With HSE06, we obtain for Co2MnP2O8 (#14) a calculated minimum direct energy gap of 4.51 eV. Calculations on SrScInBr6 (P-31c) with HSE06 yield a calculated minimum direct energy gap of 3.17 eV and a calculated fundamental gap including spin–orbit effects of 3.00 eV. Calculations on C15H18N2O4S (P-1) with HSE06 yield a calculated minimum direct energy gap of 3.83 eV and a calculated fundamental gap including spin–orbit effects of 3.79 eV. Calculations on Nb2Co2InSb (niobium cobalt indium antimonide) (#122) with HSE06 yield a calculated minimum direct energy gap of 0.95 eV, a calculated fundamental gap including spin–orbit effects of 0.89 eV and a calculated lowest direct bandgap including spin-orbit interaction of 0.89 eV. With HSE06, we obtain for Cs2NaTl3Br6 (C2/m) a calculated minimum direct energy gap of 4.02 eV, a calculated fundamental gap including spin–orbit effects of 3.70 eV and a calculated lowest direct bandgap including spin-orbit interaction of 3.81 eV. With r²SCAN, we obtain for TlTaV2O8 (Pnma) a calculated minimum direct energy gap of 3.09 eV and a calculated fundamental gap including spin–orbit effects of 3.06 eV. With HSE06, we obtain for C9H10N4O2S (#2) a calculated minimum direct energy gap of 3.92 eV and a calculated fundamental gap including spin–orbit effects of 3.86 eV. With HSE06, we obtain for LiEuPS4 (I41/acd) a calculated minimum direct energy gap of 2.51 eV. With HSE06, we obtain for C10H9BrO5 (#2) a calculated minimum direct energy gap of 3.78 eV and a calculated fundamental gap including spin–orbit effects of 3.67 eV. With HSE06, we obtain for PbPu2Cl8 (lead plutonium chloride) (#12) a calculated minimum direct energy gap of 3.50 eV. With HSE06, we obtain for Ag2CoPdF6 (P-1) a calculated minimum direct energy gap of 2.92 eV. With HSE06, we obtain for C13H9NO5 (#2) a calculated minimum direct energy gap of 3.74 eV and a calculated fundamental gap including spin–orbit effects of 3.60 eV. Calculations on PtBaTeO6 (#149) with HSE06 yield a calculated minimum direct energy gap of 3.96 eV, a calculated fundamental gap including spin–orbit effects of 3.77 eV and a calculated lowest direct bandgap including spin-orbit interaction of 3.77 eV. Calculations on LiAc2BiO6 (P21/c) with HSE06 yield a calculated minimum direct energy gap of 3.86 eV, a calculated fundamental gap including spin–orbit effects of 3.63 eV and a calculated lowest direct bandgap including spin-orbit interaction of 3.88 eV. Calculations on HgBeS2 (mercury beryllium sulfide) (#122) with HSE06 yield a calculated minimum direct energy gap of 2.49 eV, a calculated fundamental gap including spin–orbit effects of 2.49 eV and a calculated lowest direct bandgap including spin-orbit interaction of 2.49 eV. With HSE06, we obtain for Sc2Si9B36C (#8) a calculated minimum direct energy gap of 1.64 eV and a calculated fundamental gap including spin–orbit effects of 1.40 eV. With HSE06, we obtain for HgAg2SiSeS3 (#8) a calculated minimum direct energy gap of 1.52 eV, a calculated fundamental gap including spin–orbit effects of 1.33 eV and a calculated lowest direct bandgap including spin-orbit interaction of 1.51 eV. With HSE06, we obtain for Hf2Pd2AlSb (hafnium palladium aluminum antimonide) (#122) a calculated minimum direct energy gap of 0.69 eV, a calculated fundamental gap including spin–orbit effects of 0.67 eV and a calculated lowest direct bandgap including spin-orbit interaction of 0.69 eV. With HSE06, we obtain for Ca2TiRuO6 (P21/c) a calculated minimum direct energy gap of 1.37 eV. Calculations on LaFeF6 (lanthanum iron fluoride) (#225) with HSE06 yield a calculated minimum direct energy gap of 5.49 eV. Calculations on Ra2CmOsO6 (#225) with HSE06 yield a calculated minimum direct energy gap of 2.54 eV. Calculations on RbTlPaBr6 (P-31c) with HSE06 yield a calculated minimum direct energy gap of 3.28 eV. Calculations on Li2Sn2S3 (lithium tin sulfide) (#12) with HSE06 yield a calculated minimum direct energy gap of 1.22 eV, a calculated fundamental gap including spin–orbit effects of 0.85 eV and a calculated lowest direct bandgap including spin-orbit interaction of 1.19 eV. Calculations on Tl3Y2CrSe6 (thallium yttrium chromium selenide) (#12) with r²SCAN+rVV10 yield a calculated minimum direct energy gap of 0.63 eV and a calculated fundamental gap including spin–orbit effects of 0.32 eV.